First-principles data

When the NaCdIn2(PO4)3(110) surface [C2/c] is calculated with HSE06, as a correction to r2SCAN+rVV10, the HSE06 ionization potential is 8.36 eV and the E_vac − E_C (HSE06) is 3.19 eV. When interstitial H in YNb3O6 [P6322] is calculated with the study of a defect (r2SCAN, against HSE06's band edges), the ΔE_f of the defect at midgap under optimal growth conditions for its formation is 2.61 eV. When RbYTeSe [R3m] is calculated with r2SCAN meta-GGA, the net magnetic moment μ is 0.0 Bohr magnetons per atom. We ran r2SCAN meta-GGA on Ni2CuIn6 [I4/mmm] and found that its density is 8.07 g/cm³, its E_hull (compound itself excluded from the hull) is 2 meV atom⁻¹, its cohesive energy is 3.22 eV/atom and its density of states at the Fermi energy is 0.37 per eV per atom. When K2ZnH2Te [Pmmn] is calculated with r2SCAN+rVV10, the B_0 is 21 GPa. We ran r2SCAN+U+rVV10 on the CuTaO3(02-21) surface [R-3c] and found that its surface energy γ is 1.2 J/m2. When CsNaSbClF6 [Cmc21] is calculated with G0W0 with the Bethe-Salpeter equation (from r2SCAN), the calculated optical bandgap at the G0W0/BSE level is 5.38 eV, the lowest zero-momentum exciton energy E_X (G0W0/BSE) is 5.38 eV and the calculated binding energy of the exciton associated with the optical gap is 2.55 eV. We ran DFT (PBEsol) on Bi2Si2O7 [C2/m] and found that its hydrogenic donor ionization energy E_D is 64.4 meV, its donor Bohr radius is 6.9 Å, its hydrogenic acceptor ionization energy E_A is 83.0 meV, its effective acceptor Bohr radius a_A is 5.5 Å and its effective static dielectric constant seen by a point charge is 16.4. We ran r2SCAN+rVV10 on Ca4BiO6 [R3] and found that its B_0 is 66 GPa. When Bi4MgS7 [C2/m] is calculated with r2SCAN+rVV10, the B_0 is 46 GPa. When Ag2VO4 [R-3m] (spin-restricted) is calculated with r2SCAN meta-GGA, the E_form is -1.3 eV/atom. We ran r2SCAN+rVV10 on KSr2ZrCu3Zn [P3m1] and found that its shear modulus is 9 GPa and its modulus of elasticity is 25 GPa. When Sc6VO12 [R-3] is calculated with r2SCAN meta-GGA, the highest magnetic moment on any atom is 0.11 Bohr magnetons, the net magnetization is 0.06 T, the Fermi-level spin polarization magnitude is 91 % and the energetic preference for ferromagnetism over the lowest-lying alternative ordering is 28 meV per magnetic atom. When Ba8Ta16O31 [I4/mmm] is calculated with r2SCAN meta-GGA, the B_0 is 188 GPa. When MoAs2S [P-1] is calculated with r2SCAN meta-GGA, the density is 5.65 g/cm³, the E_hull (compound itself excluded from the hull) is 20 meV atom⁻¹, the cohesive energy is 4.03 eV/atom and the density of states at the Fermi energy is 0.12 per eV per atom. When RbMn7Ge2 [Cmcm] is calculated with r2SCAN meta-GGA, the highest magnetic moment on any atom is 3.84 Bohr magnetons, the net magnetization is 0.20 T and the Fermi-level spin polarization magnitude is 6 %. We ran r2SCAN+rVV10 on the (021) surface of CNS2F5 [P-1] and found that its surface energy γ is 0.1 J/m2. We ran r2SCAN meta-GGA on Nb5N6 [P63/mcm] and found that its shear modulus is 165 GPa and its modulus of elasticity is 416 GPa. When Ta2Ag [C2/m] is calculated with r2SCAN meta-GGA, the density is 14.56 g/cm³, the E_hull (compound itself excluded from the hull) is 37 meV atom⁻¹, the cohesive energy is 6.23 eV/atom and the density of states at the Fermi energy is 0.88 per eV per atom. When Cs2NiSb2 [Cmcm] is calculated with r2SCAN meta-GGA, the B_0 is 16 GPa. When Sr3TiN3H [Cmcm] is calculated with HSE06 hybrid DFT, the calculated smallest direct gap is 1.73 eV. We ran r2SCAN meta-GGA on GdMg11Si12O36 [Pmm2] and found that its B_0 is 210 GPa. When ScNi4Si [P-6m2] is calculated with r2SCAN meta-GGA, the shear modulus is 78 GPa and the modulus of elasticity is 204 GPa. We ran r2SCAN meta-GGA on LiMgB15C3N12 [R-3] and found that its calculated smallest direct gap is 1.16 eV.